Computed values

[r2SCAN meta-GGA] AsLaO₄ (space group I4₁/amd, #141): principal component of the electric field gradient at the lanthanum site = -4.87 ×10²¹ V/m², La quadrupolar asymmetry parameter η_Q = 0.00, La NQCC (absolute value) = 24.2 MHz, max. NQR freq. (La) = 5.19 MHz, principal component of the electric field gradient at the arsenic site = -3.36 ×10²¹ V/m², As quadrupolar asymmetry parameter η_Q = 0.00
[r2SCAN meta-GGA] CaGa₄Ru (space group Pmma, #51): principal component of the electric field gradient at the calcium site = 2.10 ×10²¹ V/m², Ca quadrupolar asymmetry parameter η_Q = 0.95, Ca NQCC (absolute value) = 2.07 MHz, max. NQR freq. (Ca) = 0.401 MHz, principal component of the electric field gradient at the ruthenium site = 1.75 ×10²¹ V/m², Ru quadrupolar asymmetry parameter η_Q = 0.88
[r2SCAN meta-GGA] BiF₁₁Y₂ (space group Ibam, #72): principal component of the electric field gradient at the yttrium site = -15.9 ×10²¹ V/m², Y quadrupolar asymmetry parameter η_Q = 0.99, principal component of the electric field gradient at the bismuth site = 13.9 ×10²¹ V/m², Bi quadrupolar asymmetry parameter η_Q = 0.01, Bi NQCC (absolute value) = 142 MHz, max. NQR freq. (Bi) = 23.6 MHz
[r2SCAN meta-GGA] PdRhRu (space group P4/nmm, #129): principal component of the electric field gradient at the ruthenium site = -1.32 ×10²¹ V/m², Ru quadrupolar asymmetry parameter η_Q = 0.00, Ru NQCC (absolute value) = 14.7 MHz, max. NQR freq. (Ru) = 4.40 MHz, principal component of the electric field gradient at the rhodium site = 0.62 ×10²¹ V/m², Rh quadrupolar asymmetry parameter η_Q = 0.00